Computed values

We ran r2SCAN+D3(BJ) on Nb on the Zr site in As1 Au1 Zr4 (space group P4/mcc) (sublattice concentration 1/16) and found that its substitution energy E_sub is 0.77 eV.
When As substituting for Si in Co2AlSi2 (space group P-3m1) (1 in 18) is calculated with GGA-PBEsol, the substitution energy E_sub is 1.04 eV.
We ran HSE06+D3(BJ) on Te on the Cl site (2-fold site) in Br1 Cl2 O1 Ta1 (space group C2/m) (sublattice concentration 1/12) and found that its substitution energy E_sub is 2.90 eV.
When Cu on the W site in Rh3 W1 (space group P6₃/mmc) (sublattice concentration 1/6) is calculated with MACE-MPA-0 (machine-learned potential), the substitution energy E_sub is 1.14 eV.
We ran GGA-PBEsol on Be on the Ge site (site 2 of 2) in α-trigermanium tetranitride (sublattice concentration 1/12) and found that its substitution energy E_sub is 1.56 eV.
When Au on the Rh site (site 2 of 2) in Nb1 Rh1 (space group P2/m) (sublattice concentration 1/12) is calculated with PET-MAD-S 1.6 (machine-learned potential), the substitution energy E_sub is 0.63 eV.
When As on the N site (site 2 of 3) in alpha-phosphorus(V) nitride (space group C2/c) (sublattice concentration 1/20) is calculated with GGA-PBEsol, the substitution energy E_sub is 3.67 eV.
We ran MACE-MPA-0 (machine-learned potential) on Li on the Mg site in B2 Co2 Mg1 (space group I4/mmm) (sublattice concentration 1/5) and found that its substitution energy E_sub is 0.15 eV.
We ran GGA-PBEsol on Ga on the B site in B1 Pt2 Sr1 (space group P3₂12) (sublattice concentration 1/9) and found that its substitution energy E_sub is -0.23 eV.
We ran AM05 on Zn substituting for Sn in Pd9Sn2Bi (space group P4/mmm) (1 in 4) (remark: doubtful: it includes the strain energy of another functional's geometry) and found that its substitution energy E_sub is 0.69 eV.
When Hf on the Pd site (site 1 of 2) in D022 NbPd₃ (sublattice concentration 1/27) is calculated with r²SCAN, the substitution energy E_sub is 0.46 eV.
When Bi on the Te site in Hf1 S1 Te1 (space group P3̄m1) (sublattice concentration 1/8) is calculated with HSE06+D3(BJ) (remark: doubtful), the substitution energy E_sub is 1.66 eV.
We ran GGA-PBEsol on Zn on the Al site in Al1 In1 N4 Sc2 (space group Cmmm) (sublattice concentration 1/6) and found that its substitution energy E_sub is 3.53 eV.
When Fe on the Mn site (6-fold site) in Cr3 Mn3 Te8 (space group R3̄m) (sublattice concentration 1/6) is calculated with PET-OMat-S (machine-learned potential), the substitution energy E_sub is 0.82 eV.
We ran GGA-PBEsol on Ge substituting for Al in CaCu2Al2 (space group I4/mmm) (1 in 10) and found that its substitution energy E_sub is -0.20 eV.
We ran PET-OMat-S (machine-learned potential) on Te on the P site in Co1 P1 Ta4 (space group P4/mcc) (sublattice concentration 1/4) and found that its substitution energy E_sub is 3.76 eV.
When Os on the Ru site in Al1 Fe1 Ru1 Ti1 (space group F4̄3m) (sublattice concentration 1/8) is calculated with MS-PBEl (remark: doubtful: it includes the strain energy of another functional's geometry), the substitution energy E_sub is 0.19 eV.
When Mn on the Hf site (site 1 of 3) in C2 Hf1 Ta1 (space group P3m1) (sublattice concentration 1/9) is calculated with GGA-PBEsol (remark: doubtful: the cell isn't fully relaxed), the substitution energy E_sub is 3.76 eV.
When Zn on the Al site (next to 6 Cu) in Al5 Cu7 Ti1 (space group C2) (sublattice concentration 1/10) is calculated with TM (remark: doubtful: it includes the strain energy of another functional's geometry), the substitution energy E_sub is 0.45 eV.
We ran r²SCAN on Si on the Sn site in wurtzite-stannite Ag₂HgSnSe₄ (sublattice concentration 1/4) and found that its substitution energy E_sub is -0.17 eV.
We ran r²SCAN on Cd substituting for Al in LaYPd4Al2 (space group P-6m2) (1 in 8) and found that its substitution energy E_sub is 0.89 eV.
When Cd on the In site (site 1 of 2) in Cu1 In3 Pd12 (space group P4/mmm) (sublattice concentration 1/6) is calculated with PET-MAD-S 1.6 (machine-learned potential), the substitution energy E_sub is 0.73 eV.
We ran GGA-PBEsol on Sn on the Sb site in Sb₂Te₃ (diantimony tritelluride) (space group Fdd2) (sublattice concentration 1/12) (remark: doubtful) and found that its substitution energy E_sub is -0.28 eV.
We ran GGA-PBEsol on Ni on the Co site in Co3 V1 (space group Pm3̄m) (sublattice concentration 1/24) and found that its substitution energy E_sub is -0.01 eV.
When P substituting for Se (site 5 of 5) in Hf4ZrS5Se5 (space group Cm) (1 in 10) is calculated with r2SCAN+D3(BJ), the substitution energy E_sub is 2.40 eV.
We ran PET-MAD-S 1.6 (machine-learned potential) on S on the Se site in Ga2 Se2 Te1 (space group I4₁md) (sublattice concentration 1/12) and found that its substitution energy E_sub is -0.23 eV.
We ran GGA-PBEsol on Ti substituting for Sb in a sheet of SbBO3 (1 in 6) and found that its substitution energy E_sub is -2.62 eV.
We ran r²SCAN on As on the Ru site in Ca2 O7 Ru2 (space group I4₁/amd) (sublattice concentration 1/8) and found that its substitution energy E_sub is -0.69 eV.
We ran rev-vdW-DF2 on Co on the Ir site in Al2 Ir1 La1 (space group R3m) (sublattice concentration 1/16) (remark: doubtful: it includes the strain energy of another functional's geometry) and found that its substitution energy E_sub is 1.32 eV.
When P on the As site in As1 Ba1 Rh2 Sn1 (space group I4mm) (sublattice concentration 1/5) is calculated with GGA-PBEsol, the substitution energy E_sub is -0.62 eV.
We ran HSE on Ir substituting for Pt in PtAl8 (space group I4/mmm) (1 in 8) (remark: doubtful: it includes the strain energy of another functional's geometry) and found that its substitution energy E_sub is 0.10 eV.
When Pd on the Ta site (site 1 of 2) in 4Hb-tantalum disulphide (sublattice concentration 1/12) is calculated with r2SCAN-L (remark: doubtful: it includes the strain energy of another functional's geometry), the substitution energy E_sub is 2.95 eV.